Computed values

* polar orthorhombic (Pca21) ZrO2 with Ca on 3.12% of the cation sites, compensating vacancies on 1.56% of the O sites and uncompensated vacancies on 1.56% of the O sites, stress-free, one quasi-random Zr31CaO62 cell: HSE06 (remark: not checked against measurements) direction-averaged clamped-strain static permittivity 25.2, average ion-clamped dielectric constant ε∞ 4.78, εa at fixed strain (static, long axis) 21.1, εb at fixed strain (static) 26.3, ε33^S (static, polar axis c) 28.2